cadmoindite (cadmium indium sulfide) by HSEsol => static k value 12.1 [expt.: static permittivity 17]